First-principles data

Q: What does HSE06 hybrid DFT give for Pb₃MgS₄ (space group P4/mmm) (under biaxial strain of +3% in the (001) plane)?
A: The m_e* is 0.19 m0.

Q: What does MGGAC give for Sr₅N₂Se₂ (space group C2/m) (pressure: 8 GPa) (remark: doubtful)?
A: The m_e* is 0.51 m0.

Q: What does DFT-LDA give for hexagonal mercuric oxide (uniaxially strained by +1% along [112̄0])?
A: The m_e* is 1.99 m0.

Q: What does HISS give for LiTaIrAl (space group F4̄3m)?
A: The m_e* is 0.35 m0.

Q: What does GGA-PBEsol give for Pb₂Y₂ZnW₂O₁₂ (space group R3̄)?
A: The m_e* is 1.63 m0.

Task: estimate the DFT-LDA result for C₁₆H₂Br₂F₁₀N₄ (space group P1̄) (pressure: 2 GPa) (remark: doubtful).
Answer: m_e* 8.38 m0

Task: estimate the DFT-LDA result for CTe2 (space group Pbcn) (remark: doubtful).
Answer: m_e* 0.82 m0

Q: What does r2SCAN meta-GGA give for BaCrO₄ (barium chromate) (space group I4₁/a) (uniaxially strained by -0.5% along [100])?
A: The m_e* is 3.50 m0.